orthorhombic strontium lanthanum gold germanide (SrLaAu$_2$Ge$_2$) (space group No. 44) was studied in DFT-r2SCAN (remark: metallic, and in good metals electrons carry most of the heat), where its bulk over shear modulus equals 2.31, its longitudinal sound speed equals 3.61 km/s, its transverse sound speed equals 1.89 km/s, its mean sound speed equals 2.12 km/s, its Debye temperature equals 217 K and its minimum lattice thermal conductivity equals 0.49 W/(m K).
monoclinic C$_{10}$H$_8$CdCl$_2$N$_2$ (space group No. 15) was studied in r2SCAN+rVV10, where its bulk over shear modulus equals 2.96, its longitudinal sound speed equals 3.26 km/s, its transverse sound speed equals 1.57 km/s, its mean sound speed equals 1.77 km/s, its Debye temperature equals 235 K and its minimum lattice thermal conductivity equals 0.71 W/(m K).
tetragonal calcium rhodium phosphide (Ca$_4$RhP) (space group No. 123) was studied in DFT-r2SCAN (remark: metallic, and in good metals electrons carry most of the heat), where its bulk over shear modulus equals 3.63, its longitudinal sound speed equals 4.41 km/s, its transverse sound speed equals 1.98 km/s, its mean sound speed equals 2.23 km/s, its Debye temperature equals 221 K and its minimum lattice thermal conductivity equals 0.51 W/(m K).
Within DFT-r2SCAN, rhombohedral Mg-Zr-Pt compound Mg$_3$Zr$_2$Pt$_2$ (space group No. 166) (remark: metallic, and in good metals electrons carry most of the heat) is found to have a bulk over shear modulus of 2.73, a longitudinal sound speed of 4.38 km/s, a transverse sound speed of 2.17 km/s, a mean sound speed of 2.44 km/s, a Debye temperature of 269 K and a minimum lattice thermal conductivity of 0.66 W/(m K).
rhombohedral strontium europium rhodium oxide (Sr$_3$EuRhO$_6$) (space group No. 167) was studied in DFT-r2SCAN, where its bulk over shear modulus equals 1.83, its longitudinal sound speed equals 5.56 km/s, its transverse sound speed equals 3.13 km/s, its mean sound speed equals 3.48 km/s, its Debye temperature equals 426 K and its minimum lattice thermal conductivity equals 1.1 W/(m K).
Within DFT-r2SCAN, orthorhombic Ni-Pt-Cu compound Ni$_3$Pt$_2$Cu$_3$ (space group No. 47) (remark: metallic, and in good metals electrons carry most of the heat) is found to have a bulk over shear modulus of 2.72, a longitudinal sound speed of 4.85 km/s, a transverse sound speed of 2.41 km/s, a mean sound speed of 2.71 km/s, a Debye temperature of 350 K and a minimum lattice thermal conductivity of 1.0 W/(m K).
tetragonal palladium arsenide (Pd$_6$As) (space group No. 123) was studied in DFT-r2SCAN (remark: metallic, and in good metals electrons carry most of the heat), where its bulk over shear modulus equals 3.32, its longitudinal sound speed equals 4.67 km/s, its transverse sound speed equals 2.17 km/s, its mean sound speed equals 2.44 km/s, its Debye temperature equals 290 K and its minimum lattice thermal conductivity equals 0.80 W/(m K).
monoclinic Ca-Pd-Bi compound Ca$_2$Pd$_3$Bi$_2$ (space group No. 12) was studied in DFT-r2SCAN (remark: metallic, and in good metals electrons carry most of the heat), where its bulk over shear modulus equals 3.86, its longitudinal sound speed equals 3.34 km/s, its transverse sound speed equals 1.47 km/s, its mean sound speed equals 1.65 km/s, its Debye temperature equals 173 K and its minimum lattice thermal conductivity equals 0.43 W/(m K).